Computed values

Crystal  Symmetry  System  Theory  Binding energy (BE) of one additional Al atom [eV]  Single-Al insertion potential [V]  Relaxation volume of one Al interstitial [Å³]  Change in total magnetic moment of the cell on adding one Al atom [μB]
V$_2$Ta$_2$C$_3$  #12  interstitial aluminum (Al$_{i}$)  r²SCAN  -4.16  -1.39  16.1  0.00